{"compound": "rhombohedral CdO6Sn2Sr", "space_group": "R3", "method": "DFT-PBEsol", "bulk modulus [GPa]": 151}
{"compound": "monoclinic As3Hf3NP2Zr3", "space_group": "Cm", "method": "PET-OMAD-S (machine-learned potential)", "bulk modulus [GPa]": 141}
{"compound": "tetragonal Mo2PtTi3", "space_group": "P4/mmm", "method": "DFT-PBEsol", "bulk modulus [GPa]": 197}
{"compound": "tetragonal AgCu2Sn", "space_group": "P4mm", "method": "PET-OMat-S (machine-learned potential)", "bulk modulus [GPa]": 83}
{"compound": "IrAgCu2", "space_group": "P2/m", "method": "PET-OMat-S (machine-learned potential)", "bulk modulus [GPa]": 166}
{"compound": "monoclinic InN3ScY", "space_group": "P2/m", "method": "MACE-MPA-0 (machine-learned potential)", "bulk modulus [GPa]": 166}
{"compound": "MgVN2", "space_group": "R-3m", "method": "PET-OMAD-S (machine-learned potential)", "bulk modulus [GPa]": 235}
{"compound": "trigonal diphosphorus triselenide", "space_group": "P-3m1", "method": "MACE-MPA-0+D3(BJ) (machine-learned potential)", "bulk modulus [GPa]": 46}
{"compound": "rhombohedral HfO3Sn", "space_group": "R3m", "method": "BLYP", "bulk modulus [GPa]": 111}
{"compound": "tetragonal CdCl2FrI", "space_group": "P4/mmm", "method": "DFT-PBEsol", "bulk modulus [GPa]": 31}
{"compound": "monoclinic GaIn3S2Se2", "space_group": "Cm", "method": "rVV10", "bulk modulus [GPa]": 30}
{"compound": "Rb4ZnAs2", "space_group": "R-3m", "method": "DFT-PBEsol", "bulk modulus [GPa]": 15}